DFT results

[r2SCAN] cubic ordered Ba₀.₅Sr₀.₅HfO₃ [#225]: conduction-band effective mass = 0.48 m₀
[r2SCAN] monoclinic TiV₃O₈ [#10]: calculated energy gap = 0.00 eV
[LDA] GeBiSbS₄, nanosheet, both in-plane lattice constants changed by +0.8%: calculated energy gap = 0.00 eV
[PBEsol] tetragonal Na₂Ni₂CS [#99], -2% (001) biaxial strain: ε_⊥ (normal to the (001) plane) = 2.436 %
[PBE] rhombohedral Ta₂Nb₂WSi₅ [#166]: V/N = 16.8 A^3/atom
[PBE] 4H-SiC, -0.75% (0001) biaxial strain: lattice parameter a = 3.071 angstrom, cell parameter along the c axis = 10.14 angstrom, mass per unit volume = 3.215 g/cc, average nearest-neighbor distance = 1.884 angstrom, shortest Si–X distance (X in the first shell) = 1.882 angstrom, maximum distance from Si to its first-shell neighbors = 1.903 angstrom [experimental value: unstrained SiC (4-layer polytype, P63mc): density 3.2 g/cm³ (ceramic, sintered, mixed 4H/6H, powder with 1.69 wt% O); unstrained SiC (4H, P63mc): a = 3.081, c = 10.085 Å]
[GW (G0W0 from PBE)] orthorhombic ordered PbZr₀.₅Ti₀.₅O₃ [#38]: calculated energy gap = 2.82 eV
[rev-vdW-DF2] orthorhombic ordered GeS₀.₅Se₀.₅ [#31], +0.8% (010) biaxial strain: V/N = 22.6 A^3/atom
[PBE] orthorhombic MnAg₃ [#25]: V/N = 17.2 A^3/atom
[PBE+D2] tetragonal RuCu₂Al₆ [#139]: DOS within ~0.2 eV of E_F = 0.397 states/eV per atom
[PET-OMat-S (machine-learned potential)] cubic ErYGaCd [#216]: minimum optical phonon frequency ω_min at the Γ point (imaginary modes negative) = 106.5 cm⁻¹
[PET-OMat-S (machine-learned potential)] SiGe [P-3m1], +1.2% biaxial strain in the (0001) plane: V/N = 22.4 A^3/atom
[LDA] trigonal PbHgSeTe [#156]: enthalpy of formation = -0.12 eV atom⁻¹
[PBE] monoclinic Hf₅NbN₆ [#12], +0.75% (001) biaxial strain: lattice parameter a = 14.04 angstrom, lattice constant b = 3.219 angstrom, cell parameter along the c axis = 6.360 angstrom, mass per unit volume = 12.71 g/cc, average nearest-neighbor distance = 2.241 angstrom, shortest Nb–X distance (X in the first shell) = 2.292 angstrom
[rev-vdW-DF2] tetragonal InGa₂PBi₂ [#119], +1.5% (001) biaxial strain: DOS within ~0.2 eV of E_F = 0.154 states/eV per atom
[PBE] orthorhombic La₂CdPb [#38]: V/N = 33.4 A^3/atom
[PBEsol] Cd2STe [R3m], at 1 GPa: lattice parameter a = 4.327 angstrom, cell parameter along the c axis = 42.59 angstrom, mass per unit volume = 5.546 g/cc, average nearest-neighbor distance = 2.609 angstrom, shortest Te–X distance (X in the first shell) = 2.744 angstrom, maximum distance from Te to its first-shell neighbors = 2.798 angstrom
[PBEsol] CsGeBrI2 [P4/mmm]: bulk modulus = 23 GPa
[PBE+D3(BJ)] monoclinic HfSSe [#10], uniaxial strain ε = -1% along [001]: maximum distance from S to its first-shell neighbors = 2.543 angstrom, mean lateral strain ε_lat = 0.170 %
[PBEsol] ordered In₀.₅Ga₀.₅Se₀.₅Te₀.₅, nanosheet, both in-plane lattice constants changed by +2.4%: calculated energy gap = 0.56 eV
[PBE] monoclinic ordered Mg₀.₅Cd₀.₅SnO₃ [#8]: V/N = 13.7 A^3/atom
[SCAN] trigonal PbGeCSi [#156]: DOS within ~0.4 eV of E_F = 0.189 states/eV per atom
[LDA] rhombohedral CoIr [#166] (remark: not the ground state): DOS within ~0.2 eV of E_F = 1.382 states/eV per atom, Fermi-surface average of v_F = 4.071 10⁵ m/s, spin polarization ratio near the Fermi energy = -6.46 %, maximum site-projected spin moment = 1.348 Bohr magnetons
[MACE-MPA-0 (machine-learned potential)] WCoPtNi [Pmmm], +1.6% biaxial strain in the (001) plane: V/N = 13.4 A^3/atom